* CoNiV4Se8 (P-1, no. 2): r²SCAN density 6.647 g/cm³, mean distance to the nearest neighbour 2.425 Å, lattice constant a 6.639 Å, lattice constant b 6.776 Å, lattice constant c 6.787 Å, mean distance from Ni to its 6 nearest neighbours 2.481 Å
* Tl4Cr2F2ICl5 (C2/m, no. 12): r²SCAN density 5.704 g/cm³, mean distance to the nearest neighbour 2.597 Å, lattice constant a 6.832 Å, lattice constant b 16.80 Å, lattice constant c 6.795 Å, β of the conventional cell 109.3 °
* SnGe2SiC2 (P1, no. 1): r²SCAN density 5.405 g/cm³, mean distance to the nearest neighbour 1.898 Å, lattice constant a 6.126 Å, lattice constant b 6.195 Å, lattice constant c 6.271 Å, mean distance from Ge to its nearest neighbour 2.078 Å
* ZrNbSe3Te (Pm, no. 6): r²SCAN+rVV10 density 6.114 g/cm³, mean distance to the nearest neighbour 2.661 Å, lattice constant a 6.369 Å, lattice constant b 3.669 Å, lattice constant c 12.75 Å, β of the conventional cell 90.07 °
* Sr4Au2O (I4/mmm, no. 139): r²SCAN density 6.298 g/cm³, mean distance to the nearest neighbour 2.773 Å, lattice constant a 4.967 Å, lattice constant c 16.25 Å, mean distance from Sr to its 2 nearest neighbours 2.737 Å
* Ca2MgMoO6 (Fm-3m, no. 225): HSE density 4.208 g/cm³, mean distance to the nearest neighbour 2.068 Å, lattice constant a 7.763 Å, mean distance from Ca to its 12 nearest neighbours 2.745 Å
* Co2RhAg2Al5 (Amm2, no. 38): r²SCAN density 6.599 g/cm³, mean distance to the nearest neighbour 2.520 Å, lattice constant a 2.784 Å, lattice constant b 4.118 Å, lattice constant c 25.09 Å, mean distance from Ag to its 8 nearest neighbours 2.773 Å
* V2CuNi5 (Cmmm, no. 65): r²SCAN density 8.638 g/cm³, mean distance to the nearest neighbour 2.496 Å, lattice constant a 4.992 Å, lattice constant b 7.069 Å, lattice constant c 5.000 Å, mean distance from Ni to its 12 nearest neighbours 2.498 Å